Computed values

| Crystal | Space group | Functional | Result |
|---|---|---|---|
| C₁₀H₁₀FNO₃S | P1̄ | r²SCAN+rVV10 | splitting of the top two valence bands 0.00 eV |
| La₄FeOS₆ | P6₃mc | r²SCAN | saturation magnetization 0.18 T |
| strontium gallium tantalum oxide (Sr₃Ga₂TaO₉) | P3̄m1 | r²SCAN | number of 2p electrons per oxygen atom in filled states 5.0; centre of gravity of the occupied O 2p states with respect to the Fermi energy -2.09 eV |
| rubidium lithium scandium chloride (Rb₃LiSc₂Cl₉) | P3̄m1 | HSE | maximum absolute local magnetic moment on Sc (atomic-sphere integration) 0.33 μ_B |
| Sc2CoSn2 | Ibam | r²SCAN | magnitude of the Co quadrupole coupling constant 26.0 MHz; maximum cobalt nuclear quadrupole resonance (NQR) frequency 5.55 MHz; Sn-site Vzz -12.5 ×10²¹ V/m²; asymmetry parameter η of the Sn EFG tensor 0.58 |
| rubidium silver tantalum telluride (RbAg₂TaTe₄) | Ama2 | r²SCAN+rVV10 | magnitude of the Ta quadrupole coupling constant 317 MHz; maximum tantalum nuclear quadrupole resonance (NQR) frequency 64.0 MHz |
| cesium sodium americium fluoride (Cs₂NaAmF₆) | Fm3̄m | r²SCAN | electron DOS mass mde 11 m_0; CB effective density of states at 300 K 9.2e+20 per cm³; CB1–CB2 separation within the CBM spin channel 2.56 eV; absolute energy difference between the majority- and minority-spin conduction band edges 2.58 eV; density-of-states mass md* for holes 34 m_0; Nv at 300 K 5e+21 per cm³ |
| Pd3Al | I4/mcm | r²SCAN | ⟨q_Bader⟩(Pd) -0.64 e; ⟨q_Bader⟩(Al) 1.93 e |
| gallium titanium vanadium selenide (GaTi₃VSe₈) | R3m | r²SCAN | compression modulus 58 GPa |
| Ga₂AlAsSe₃ | Cm | r²SCAN+rVV10 | splitting of the top two valence bands 0.86 eV |
| intermetallic TiCu₉ | C2/m | r²SCAN | Ti 3d PDOS at EF (states/eV/Ti atom) 1.51; Cu 3d PDOS at EF (states/eV/Cu atom) 0.12 |
| AgZnF5 | P-1 | r²SCAN | elastic constant C44 23.4 GPa; elastic constant C55 25.9 GPa; elastic constant C66 37.9 GPa; elastic constant C14 -14.1 GPa; elastic constant C15 1.7 GPa; elastic constant C16 7.3 GPa |